DFT results

| Compound | Space group | Functional | Result |
|---|---|---|---|
| Tl2SnIBrCl2 | I4mm | r2SCAN+rVV10 shifted to the HSE06 gap | refractive index at 589 nm (across c) 2.49; refractive index at 589 nm (along c) 2.76 |
| In3Mg2 | R-3m, #166 | DFT-r2SCAN | shear modulus 15.9 GPa; Young's modulus 42.7 GPa; Poisson ratio 0.34; density 5.47 g/cm³; hydrostatic bulk modulus 44.5 GPa; universal anisotropy index 0.68 |
| C14H12Ag2N2O4 | C2/c, #15 | DFT-r2SCAN | r2SCAN gap without the coupling 2.12 eV |
| C19H17N | P2_1, #4 | r2SCAN+rVV10 | nearest neighbours (C–H) 1.08 Å; nearest neighbours (C–N) 1.27 Å; nearest neighbours (C–C) 1.37 Å |
| In3Pd12Sb | P4/mmm, #123 | DFT-r2SCAN | plasma frequency 3.58 eV; rms Fermi velocity 3.54 ×10⁵ m/s; resistivity times mean free path 16.3 ×10⁻¹⁶ Ω m²; lowest plasma frequency 3.02 eV; highest plasma frequency 3.83 eV; resistivity times mean free path along best axis 15.0 ×10⁻¹⁶ Ω m² |
| Ru2FeRbO8 | C2/m, #12 | r2SCAN+U | electron mass (along a) 1.5 m_e; electron mass (along b) 4.8 m_e |
| Fe3Cr2Sn(PO4)6 | P1 | r2SCAN+U | volume 12 Å³ per atom |
| K2NiMo2O8 | Cmce | r2SCAN+U | electrons per atom (filled shells, K 3p) 6.0; band centre from the valence band top (filled shells, K 3p) -11.49 eV; electrons per atom (filled shells, Ni 3d) 8.1; band centre from the valence band top (filled shells, Ni 3d) -2.06 eV; electrons per atom (filled shells, Mo 4d) 3.4; band centre from the valence band top (filled shells, Mo 4d) -3.77 eV |
| Nd4Na5Ge4O16F | I-4, #82 | DFT-r2SCAN | field gradient Vzz (Ge) 3.68 ×10²¹ V/m²; field gradient's asymmetry (Ge) 0.25; quadrupole coupling size (Ge) 17.5 MHz; highest NQR line (Ge) 2.89 MHz; field gradient Vzz (F) -3.98 ×10²¹ V/m²; field gradient's asymmetry (F) 0.00 |
| InZn5Mg6 | P2/m, #10 | DFT-r2SCAN | elastic constant (C11) 100 GPa; elastic constant (C12) 51.2 GPa; elastic constant (C13) 13.2 GPa; elastic constant (C22) 58.0 GPa; elastic constant (C23) 52.0 GPa; elastic constant (C33) 99.5 GPa |
| AtI | Cmcm, #63 | r2SCAN+rVV10 | computed band gap 1.3 eV |
| SnFeOS | P4/nmm, #129 | DFT-r2SCAN | mean Bader charge (Fe) 1.36 e; mean Bader charge (Sn) 1.02 e; mean Bader charge (O) -1.32 e; mean Bader charge (S) -1.06 e |
| CH2ClF | P2_1, #4 | r2SCAN+rVV10 | bulk modulus 10 GPa |
| Co6Hf5Sc | Cmmm, #65 | DFT-r2SCAN | resistivity times mean free path along worst axis 18.9 ×10⁻¹⁶ Ω m²; spin polarisation of current 65 % |
| Fe2ScC2 | Fddd, #70 | DFT-r2SCAN | magnetisation 0.11 T; spin polarisation at Fermi level 1 % |
| Al2BiSe4 | P4/nnc, #126 | r2SCAN shifted to the HSE06 gap+SOC | refractive index at long wavelengths 2.76; electronic permittivity 7.64; refractive index at 589 nm 3.38; birefringence at long wavelengths 0.197; birefringence at 589 nm 0.217; onset of direct absorption at 1 per μm 2.20 eV |